* TlCdSbBr6 (P312, #149): HISS average electron effective mass 1.04 m_e
* BeCd2ZnS4 (R3m, #160): vdW-DF2 average electron effective mass 0.18 m_e
* MgAg2TiS4 (I-4, #82): HLE17 average electron effective mass 1.47 m_e
* YAuO2 (R-3m, #166): PBEsol average electron effective mass 0.37 m_e
* Rb2Li4Ac2BiSb3 (Cm, #8): PBEsol (remark: doubtful) average electron effective mass 0.60 m_e
* BaSn2O3 (Imma): WC average electron effective mass 0.24 m_e
* Ga6Se5S (Cm, #8), atomically thin sheet, 1-layer slab: r2SCAN+D3(BJ) average electron effective mass 0.22 m_e
* BeZn3SeTe3 (Cm, #8): PBEsol+D3(BJ)+U average electron effective mass 0.15 m_e
* InSbGeTe4 (R3m, #160): r²SCAN (remark: doubtful: the gap is so narrow that the bands may be inverted) average electron effective mass 0.17 m_e
* RhTeBr (P3m1, #156): MGGAC average electron effective mass 0.90 m_e
* K3RbGe2I8 (Amm2): PBEsol (remark: doubtful: it relaxed to a cell whose proportions differ from the given one's by over 8%) average electron effective mass 0.13 m_e
* NbNO (C2/m): LDA average electron effective mass 0.74 m_e
* Sr3Zr2PbO9 (P-3m1, #164): mBEEF average electron effective mass 0.61 m_e
* InGa2TeSe2 (Cm, #8): r2SCAN+D3(BJ) average electron effective mass 0.14 m_e
* InSb3S6 (Cmc21), sheet, 2 layers: r2SCAN+D3(BJ) average electron effective mass 0.33 m_e
* SrLa2SnO6 (P2_1/c, #14): r²SCAN average electron effective mass 0.52 m_e